Calculated properties

[r2SCAN's bands fitted to HSE06's (with spin-orbit coupling)] Cu2MgIn2S5 in Cm, temperature: 600, bands: hse06, doping: 19: band gap of the bands used, in HSE06 with spin-orbit coupling, negative for an overlap = 1.26 eV
[isotropic Eliashberg theory in r2SCAN] Ti3SiO in Cmcm: superconducting temperature by isotropic Eliashberg theory in r2SCAN, with any correction for spin-orbit coupling = 0.0 K
[r2SCAN meta-GGA] LaHTe in P-6m2: net moment = 0.0 μB/atom
[r2SCAN+rVV10] Na3AgO2 in Ibam: computed band gap = 1.5 eV
[r2SCAN+rVV10] Mg2CaP2 in P-3m1: volume = 21 Å³/atom
[r2SCAN meta-GGA] Pd4Pr3Ge4 in Immm: energy of formation = -0.9 eV/atom
[r2SCAN meta-GGA] IrSr2BaO5 in Immm: depth of absorption at 30.4 nm by TDDFT = 18.1 nm, depth of absorption at 58.4 nm by TDDFT = 6.8 nm, reflectance at 30.4 nm by TDDFT = 1.88 %, reflectance at 58.4 nm by TDDFT = 9.8 %
[PET-MAD scaled to r2SCAN+rVV10, in a cluster expansion on structures that the potential relaxed and DFT didn't] LaGeBi in Cmcm, pair: Bi Ge (remark: or higher): temperature of full disorder by a learned potential's cluster expansion, scaled to DFT = 4000 K
[r2SCAN+rVV10] AlCo4Fe in C2/m: volume = 11 Å³/atom
[r2SCAN+rVV10] (100)-oriented Cd3Te2S surface in Cmc21: surface energy = 0.4 J/m2
[r2SCAN+rVV10] (111)-oriented AlGa7Sb8 surface in F-43m (remark: may be polar): surface energy = 0.9 J/m2
[r2SCAN meta-GGA] (-112)-oriented TiGe4O10 surface in P-1: surface energy = 1.1 J/m2